Task: estimate the DD-r2SCAN result for a pair made of substitutional selenium and substitutional gallium (SeSi–GaSi) in Si (lowest-energy configuration for each charge state).
Answer: minimum principal component of the elastic dipole tensor for q = 0 (positive = expansive) 1.7 eV, second-largest principal component of the elastic dipole tensor for charge state 0 (positive if the defect expands the lattice) 5.6 eV and largest principal value of the elastic dipole tensor in charge state 0 (positive for lattice expansion) 5.6 eV

Q: What does DD-r2SCAN give for a pair made of an oxygen vacancy and hafnium on the aluminum site (VO–HfAl) in α-Al₂O₃ (lowest-energy configuration for each charge state) (remark: not checked against measurements)?
A: The algebraically smallest eigenvalue of P_ij, the elastic dipole tensor, in the +1 charge state with E_F at the valence-band edge (positive if the crystal expands) is 8.4 eV, the intermediate principal value of the elastic dipole tensor (positive = expansive) for charge state +1, Fermi level at the VBM is 10.5 eV and the largest elastic dipole eigenvalue at charge +1, Fermi energy at the valence-band maximum (positive if the lattice expands) is 14.3 eV.

Q: What does r2SCAN give for a pair made of zirconium on the silicon site and fluorine on the oxygen site (ZrSi–FO) in alpha-quartz SiO₂ (space group P3₂21, #154) (lowest-energy configuration for each charge state) (remark: not checked against measurements)?
A: The algebraically smallest eigenvalue of P_ij, the elastic dipole tensor, in the -1 charge state with E_F at the valence-band edge (positive if the crystal expands) is 2.2 eV, the intermediate principal value of the elastic dipole tensor (positive = expansive) for charge state -1, Fermi level at the VBM is 5.4 eV and the largest elastic dipole eigenvalue at charge -1, Fermi energy at the valence-band maximum (positive if the lattice expands) is 14.3 eV.

Q: What does HSE06 give for interstitial helium (Heᵢ) in rhombohedral perovskite LaAlO₃ (at the global minimum of its migration energy profile) (remark: rough, as the host's stress is far from linear; depends on the cell's size; not checked against measurements)?
A: The minimum principal component of the elastic dipole tensor for q = 0 (positive = expansive) is 0.6 eV, the second-largest principal component of the elastic dipole tensor for charge state 0 (positive if the defect expands the lattice) is 8.7 eV and the largest principal value of the elastic dipole tensor in charge state 0 (positive for lattice expansion) is 13.1 eV.

Task: estimate the r2SCAN result for La on Hf's site next to Nb on Hf's site in monoclinic HfO2 (space group P21/c) (in its lowest form at each charge) (remark: the supercell may bias an open shell's anisotropy; not checked against measurements).
Answer: algebraically smallest eigenvalue of P_ij, the elastic dipole tensor, in the +1 charge state with E_F at the valence-band edge (positive if the crystal expands) 6.8 eV, intermediate principal value of the elastic dipole tensor (positive = expansive) for charge state +1, Fermi level at the VBM 15.5 eV and largest elastic dipole eigenvalue at charge +1, Fermi energy at the valence-band maximum (positive if the lattice expands) 22.9 eV

Task: estimate the DD-r2SCAN result for Fe on Si's site in zinc-blende SiGe (space group F-43m) (an ordered alloy, in its lowest form at each charge) (remark: the spin is unsure; not checked against measurements).
Answer: minimum principal component of the elastic dipole tensor for q = 0 (positive = expansive) -3.8 eV, second-largest principal component of the elastic dipole tensor for charge state 0 (positive if the defect expands the lattice) 4.0 eV and largest principal value of the elastic dipole tensor in charge state 0 (positive for lattice expansion) 4.0 eV

Q: What does DD-r2SCAN give for a pair made of yttrium on the hafnium site and boron on the silicon site (YHf–BSi) in zircon-type HfSiO₄ (lowest-energy configuration for each charge state) (remark: the supercell may bias an open shell's anisotropy; not checked against measurements)?
A: The algebraically smallest eigenvalue of P_ij, the elastic dipole tensor, in the -1 charge state with E_F at the valence-band edge (positive if the crystal expands) is 3.6 eV, the intermediate principal value of the elastic dipole tensor (positive = expansive) for charge state -1, Fermi level at the VBM is 4.5 eV and the largest elastic dipole eigenvalue at charge -1, Fermi energy at the valence-band maximum (positive if the lattice expands) is 4.7 eV.

Task: estimate the PBEsol result for a pair made of a boron vacancy and lanthanum on the boron site (VB–LaB) in zinc-blende BAs (at the global minimum of its migration energy profile) (remark: not checked against measurements).
Answer: algebraically smallest eigenvalue of P_ij, the elastic dipole tensor, in the -3 charge state with E_F at the valence-band edge (positive if the crystal expands) 6.5 eV, intermediate principal value of the elastic dipole tensor (positive = expansive) for charge state -3, Fermi level at the VBM 30.0 eV and largest elastic dipole eigenvalue at charge -3, Fermi energy at the valence-band maximum (positive if the lattice expands) 30.3 eV

Q: What does HSE06 give for interstitial bromine (Brᵢ) in α-quartz GeO₂ (at the global minimum of its migration energy profile) (remark: not checked against measurements)?
A: The algebraically smallest eigenvalue of P_ij, the elastic dipole tensor, in the +1 charge state with E_F at the valence-band edge (positive if the crystal expands) is 4.0 eV, the intermediate principal value of the elastic dipole tensor (positive = expansive) for charge state +1, Fermi level at the VBM is 4.8 eV and the largest elastic dipole eigenvalue at charge +1, Fermi energy at the valence-band maximum (positive if the lattice expands) is 7.8 eV.

Task: estimate the HSE06 result for a pair made of interstitial fluorine and gallium on the zirconium site (Fᵢ–Ga_Zr) in m-ZrO₂ (lowest-energy configuration for each charge state) (remark: not checked against measurements).
Answer: algebraically smallest eigenvalue of P_ij, the elastic dipole tensor, in the -2 charge state with E_F at the valence-band edge (positive if the crystal expands) -9.7 eV, intermediate principal value of the elastic dipole tensor (positive = expansive) for charge state -2, Fermi level at the VBM -1.1 eV and largest elastic dipole eigenvalue at charge -2, Fermi energy at the valence-band maximum (positive if the lattice expands) 4.6 eV

Q: What does r2SCAN give for interstitial nickel (Niᵢ) in zinc-blende BN (at the global minimum of its migration energy profile) (remark: not checked against measurements)?
A: The minimum principal component of the elastic dipole tensor for q = 0 (positive = expansive) is 23.4 eV, the second-largest principal component of the elastic dipole tensor for charge state 0 (positive if the defect expands the lattice) is 45.0 eV and the largest principal value of the elastic dipole tensor in charge state 0 (positive for lattice expansion) is 45.0 eV.

Task: estimate the r2SCAN result for a pair made of titanium on the silicon site and fluorine on the carbon site (TiSi–FC) in 4H-SiC (lowest-energy configuration for each charge state) (remark: not checked against measurements).
Answer: algebraically smallest eigenvalue of P_ij, the elastic dipole tensor, in the +1 charge state with E_F at the valence-band edge (positive if the crystal expands) 1.9 eV, intermediate principal value of the elastic dipole tensor (positive = expansive) for charge state +1, Fermi level at the VBM 9.2 eV and largest elastic dipole eigenvalue at charge +1, Fermi energy at the valence-band maximum (positive if the lattice expands) 21.1 eV

Task: estimate the HSE06 result for a pair made of a nitrogen vacancy and scandium on the gallium site (VN–ScGa) in GaN (lowest-energy configuration for each charge state) (remark: not checked against measurements).
Answer: algebraically smallest eigenvalue of P_ij, the elastic dipole tensor, in the +1 charge state with E_F at the valence-band edge (positive if the crystal expands) -0.6 eV, intermediate principal value of the elastic dipole tensor (positive = expansive) for charge state +1, Fermi level at the VBM 4.3 eV and largest elastic dipole eigenvalue at charge +1, Fermi energy at the valence-band maximum (positive if the lattice expands) 7.9 eV

Q: What does DD-r2SCAN give for a pair made of calcium on the aluminum site and carbon on the nitrogen site (CaAl–CN) in AlN (lowest-energy configuration for each charge state) (remark: not checked against measurements)?
A: The minimum principal component of the elastic dipole tensor for q = 0 (positive = expansive) is 17.7 eV, the second-largest principal component of the elastic dipole tensor for charge state 0 (positive if the defect expands the lattice) is 19.3 eV and the largest principal value of the elastic dipole tensor in charge state 0 (positive for lattice expansion) is 24.3 eV.

Task: estimate the DD-r2SCAN result for Ag on Zn's site next to Na on Zn's site in wurtzite ZnO (space group P63mc) (in its lowest form at each charge) (remark: not checked against measurements).
Answer: algebraically smallest eigenvalue of P_ij, the elastic dipole tensor, in the -1 charge state with E_F at the valence-band edge (positive if the crystal expands) 8.0 eV, intermediate principal value of the elastic dipole tensor (positive = expansive) for charge state -1, Fermi level at the VBM 10.8 eV and largest elastic dipole eigenvalue at charge -1, Fermi energy at the valence-band maximum (positive if the lattice expands) 12.5 eV

Task: estimate the HSE06 result for interstitial copper (Cuᵢ) in zircon-type ZrSiO₄ (at the global minimum of its migration energy profile) (remark: the supercell may bias an open shell's anisotropy; not checked against measurements).
Answer: algebraically smallest eigenvalue of P_ij, the elastic dipole tensor, in the +2 charge state with E_F at the valence-band edge (positive if the crystal expands) 7.1 eV, intermediate principal value of the elastic dipole tensor (positive = expansive) for charge state +2, Fermi level at the VBM 10.9 eV and largest elastic dipole eigenvalue at charge +2, Fermi energy at the valence-band maximum (positive if the lattice expands) 15.1 eV

Q: What does r2SCAN give for Hf on C's site in C (space group Fd-3m) (in its lowest form at each charge)?
A: The algebraically smallest eigenvalue of P_ij, the elastic dipole tensor, in the -1 charge state with E_F at the valence-band edge (positive if the crystal expands) is 39.6 eV, the intermediate principal value of the elastic dipole tensor (positive = expansive) for charge state -1, Fermi level at the VBM is 50.7 eV and the largest elastic dipole eigenvalue at charge -1, Fermi energy at the valence-band maximum (positive if the lattice expands) is 50.7 eV.

Q: What does r2SCAN give for La on Zr's site next to Sr on Hf's site in HfZrO4 (space group Pc) (an ordered alloy, in its lowest form at each charge) (remark: not checked against measurements)?
A: The algebraically smallest eigenvalue of P_ij, the elastic dipole tensor, in the -1 charge state with E_F at the valence-band edge (positive if the crystal expands) is 27.5 eV, the intermediate principal value of the elastic dipole tensor (positive = expansive) for charge state -1, Fermi level at the VBM is 40.7 eV and the largest elastic dipole eigenvalue at charge -1, Fermi energy at the valence-band maximum (positive if the lattice expands) is 48.9 eV.

Q: What does HSE06 give for a pair made of a zinc vacancy and a sulfur vacancy (VZn–VS) in cubic ZnS (lowest-energy configuration for each charge state) (remark: not checked against measurements)?
A: The minimum principal component of the elastic dipole tensor for q = 0 (positive = expansive) is 0.4 eV, the second-largest principal component of the elastic dipole tensor for charge state 0 (positive if the defect expands the lattice) is 3.1 eV and the largest principal value of the elastic dipole tensor in charge state 0 (positive for lattice expansion) is 3.1 eV.

Task: estimate the HSEsol result for a pair made of zirconium on the indium site and magnesium on the indium site (ZrIn–MgIn) in c-In₂O₃ (lowest-energy configuration for each charge state) (remark: the supercell may bias an open shell's anisotropy; not checked against measurements).
Answer: algebraically smallest eigenvalue of P_ij, the elastic dipole tensor, in the +1 charge state with E_F at the valence-band edge (positive if the crystal expands) -6.8 eV, intermediate principal value of the elastic dipole tensor (positive = expansive) for charge state +1, Fermi level at the VBM -4.7 eV and largest elastic dipole eigenvalue at charge +1, Fermi energy at the valence-band maximum (positive if the lattice expands) -1.8 eV

Q: What does HSE06 give for a pair made of magnesium on the gallium site and an arsenic-on-gallium antisite (MgGa–AsGa) in GaAs (lowest-energy configuration for each charge state)?
A: The algebraically smallest eigenvalue of P_ij, the elastic dipole tensor, in the -1 charge state with E_F at the valence-band edge (positive if the crystal expands) is 4.2 eV, the intermediate principal value of the elastic dipole tensor (positive = expansive) for charge state -1, Fermi level at the VBM is 9.2 eV and the largest elastic dipole eigenvalue at charge -1, Fermi energy at the valence-band maximum (positive if the lattice expands) is 10.0 eV.

Q: What does r2SCAN give for Al on Mg's site next to F on O's site in MgO (space group Fm-3m) (in its lowest form at each charge) (remark: not checked against measurements)?
A: The minimum principal component of the elastic dipole tensor for q = 0 (positive = expansive) is 7.0 eV, the second-largest principal component of the elastic dipole tensor for charge state 0 (positive if the defect expands the lattice) is 7.2 eV and the largest principal value of the elastic dipole tensor in charge state 0 (positive for lattice expansion) is 17.5 eV.

Task: estimate the r2SCAN result for Li on Be's site next to a vacancy of O in wurtzite BeO (space group P63mc) (in its lowest form at each charge) (remark: not checked against measurements).
Answer: algebraically smallest eigenvalue of P_ij, the elastic dipole tensor, in the +1 charge state with E_F at the valence-band edge (positive if the crystal expands) 6.5 eV, intermediate principal value of the elastic dipole tensor (positive = expansive) for charge state +1, Fermi level at the VBM 10.3 eV and largest elastic dipole eigenvalue at charge +1, Fermi energy at the valence-band maximum (positive if the lattice expands) 13.0 eV